We ran LAK on the (010) surface of SnSiO4 in Pc (5.3 Å film) and found that its IP is 8.71 eV.
When an isolated sheet of NiBNBi in P4/nmm (N = 2 layers) is calculated with PBE+D3(BJ), the mean nearest-neighbor separation is 1.886 Å, the vertical distance between the top and bottom atoms is 13.02 Å and the mean interlayer d-spacing is 7.864 Å.